Calculated properties

Formula, Space group, lab value, Method, Remark, Magnetic moment per atom [μB per atom]
AgCuHgGeTe4, I-4, -, r²SCAN+rVV10, -, 0.0
layered perovskite distrontium ruthenate, I4/mmm, -, revTPSS, -, 0.0
KGe3As3, Pnma, -, DFT (r2SCAN), -, 0.0
SrGdBi, P4/nmm, -, r²SCAN+rVV10, the magnetic order is undecided, 2.9
Fe13Co2, C2/m, -, DFT (r2SCAN), -, 2.5
rubidium difluorophosphate (RbPO2F2), Pnma, -, DFT (PBEsol), -, 0.0
KAuS2, P4/mbm, -, r²SCAN+rVV10, -, 0.0
Ca7Sb3O2, Cmmm, -, vdW-DF-cx, -, 0.0
RhSn2, I4/mcm, -, DFT (r2SCAN), -, 0.0
LaP7, P21/c, -, hybrid DFT (HSE06), -, 0.0
ThSbTe, P4/nmm, -, r²SCAN+rVV10, -, 0.0
Ca8Fe5Al3O20, Pm, -, r²SCAN+U, -, 0.0
CdBe2Se3, Fdd2, -, r²SCAN+rVV10, -, 0.0
CuAl2-type diiron boride, -, saturation moment per atom = 1.27 μB (CuAl2 type), DFT (r2SCAN), -, 1.5
Zr2SnN, P63/mmc, -, DFT (PBEsol), -, 0.0
K2LiCuF6, Fm-3m, -, r²SCAN+U, -, 0.0
Cu2HgGeTe3S, Cm, -, hybrid DFT (HSE06), -, 0.0
Re3Co, P63/mmc, -, DFT (r2SCAN), -, 0.2
NaSb, P21/c, -, HSEsol, -, 0.0
BaFeF4, Cmc21, -, hybrid DFT (HSE06), -, 0.0
LiRa3Ti5Ta3O21, Cmc21, -, DFT (r2SCAN), -, 0.0
CaIn, I4/mmm, -, r²SCAN+rVV10, -, 0.0
Ag3SiS4, Pmn21, -, DFT (r2SCAN), -, 0.0
Ag4Bi2O5, Pnna, -, hybrid DFT (HSE06), -, 0.0
spinel ZnFe2O4, Fd-3m, -, hybrid DFT (HSE06), -, 1.4
CePt2Au3, Imm2, -, DFT (r2SCAN), the magnetic order is undecided, 0.0
LiPr4IrO8, Cmmm, -, DFT (r2SCAN), 4f moments left out, 0.0
BeZnSi2As4, I-42m, -, hybrid DFT (HSE06), -, 0.0
KScMo2O8, P-3m1, -, DFT (r2SCAN), -, 0.0
HfZr2O, Pnna, -, r²SCAN+rVV10, -, 0.0
La7Nb3W4O30, P-1, -, hybrid DFT (HSE06), -, 0.0
HfIn, R-3m, -, DFT (r2SCAN), -, 0.0